At the PBEsol level, ordered ZnS0.75Se0.25 (P3m1, no. 156) shows a mean electron mass of 0.15 m_e.
According to PBE+SOC, GaAlAsSb (R3m, no. 160) has a mean electron mass of 0.10 m_e.
According to PW91, LaYAl2O6 (R32) (+2.4% biaxial strain in the (0001) plane) has a mean electron mass of 1.58 m_e.
According to r2SCAN, ordered ZnSe0.2Te0.8 (Imm2, no. 44) has a mean electron mass of 0.12 m_e.
According to PBEsol, NaBr (Fm-3m, no. 225) (fixed AgBr cell) has a mean electron mass of 0.29 m_e.
At the PBEsol level, CsAu3PCl (P3m1, no. 156) shows a mean electron mass of 0.16 m_e.
At the r2SCAN+D3(BJ) level, ZrCl4 (P2/c, no. 13) (at 8 gigapascals) shows a mean electron mass of 1.11 m_e.
According to r2SCAN+D4, ordered In0.75Ga0.25Se (Pm, no. 6) has a mean electron mass of 0.11 m_e.
According to PBE, LaLuAl2O6 (R32, no. 155) has a mean electron mass of 1.84 m_e.
According to PBEsol, α-Si3N4 (-0.75% biaxial strain parallel to (0001)) has a mean electron mass of 0.69 m_e. Experiment gives Si3N4 (amorphous) an electron mass of 0.5 m_e (film, approximate value).
According to PBEsol, ordered Hf0.5Ti0.5O2 (P4/nbm, no. 125) (-0.8% biaxial strain parallel to (001)) (remark: doubtful) has a mean electron mass of 1.50 m_e.
According to AM05, β-tridymite SiO2 (P6_3/mmc, no. 194) (+2.4% biaxial strain parallel to (0001)) has a mean electron mass of 0.99 m_e. Experimentally, SiO2 (amorphous) has an electron mass of 0.5 m_e (film, tunnelling effective mass, thermally grown thin oxide, Fowler-Nordheim tunnelling).
According to PBEsol, La2ScAlO6 (I4/m, no. 87) (+1.5% biaxial strain parallel to (100)) has a mean electron mass of 0.68 m_e.
According to r2SCAN+D4, a nanosheet of ordered AlSe0.5S0.5 (remark: doubtful) has a mean electron mass of 0.54 m_e.
According to r2SCAN, LaScTa2O8 (Cm, no. 8) (remark: doubtful) has a mean electron mass of 1.59 m_e.
According to PBEsol, Sr2TiSnO6 (P4/mmm, no. 123) (remark: doubtful) has a mean electron mass of 0.64 m_e.
According to PBEsol, Li2TaSbO6 (R3, no. 146) (-1.2% biaxial strain parallel to (11-20)) (remark: doubtful) has a mean electron mass of 0.73 m_e.
According to vdW-DF, ordered W0.75Mo0.25Se2 (Pmm2, no. 25) (+1.5% biaxial strain parallel to (010)) (remark: doubtful) has a mean electron mass of 0.76 m_e.
At the MS2 level, InAgTi2O6 (I-42m, no. 121) shows a mean electron mass of 0.37 m_e.
According to r2SCAN, Pb2HfTiO6 (R3m, no. 160) has a mean electron mass of 1.23 m_e.
At the r2SCAN level, Cs2AgSbBr6 double perovskite (Fm-3m, no. 225) shows a mean electron mass of 0.28 m_e.
At the PBEsol level, orthorhombic SnF2 shows a mean electron mass of 0.66 m_e.
According to LAK, cubic CsPbBr3 (Pm-3m) has a mean electron mass of 0.26 m_e.
According to LDA, baddeleyite (ZrO2) (-1% uniaxial strain parallel to [001]) has a mean electron mass of 1.37 m_e.
According to TPSS, rhombohedral BiFeO3 (R3c, no. 161) ((0001) biaxial strain, ε_∥ = +2.25%, ε_⊥ = 0) (remark: doubtful) has a mean electron mass of 5.78 m_e.
According to LDA (VWN), BaO (P4/nmm, no. 129) has a mean electron mass of 0.41 m_e. In the lab, BaO (phase not stated) shows an electron mass of 0.86 m_e (500 to 700 K, polaron, Hall mobility).
According to PBE, 2H-AgInO2 (P63/mmc) (remark: doubtful: the gap is so narrow that the bands may be inverted) has a mean electron mass of 0.28 m_e.
At the PBE level, 2H-WSe2 (+0.75% biaxial strain parallel to (0001)) shows a mean electron mass of 0.51 m_e.
According to LDA, ordered Ge0.5Si0.5O2 (P2, no. 3) (-1.5% uniaxial strain parallel to [001]) has a mean electron mass of 0.50 m_e.
At the PBEsol level, InAlO3 (R3c, no. 161) shows a mean electron mass of 0.28 m_e.
According to PBE+D3(BJ), ordered Mo0.75W0.25S2 (Imm2, no. 44) (+1.5% uniaxial deformation along [001], cell otherwise fixed) (remark: doubtful) has a mean electron mass of 0.61 m_e.
According to AM05, SnWO5 (C2, no. 5) has a mean electron mass of 1.24 m_e.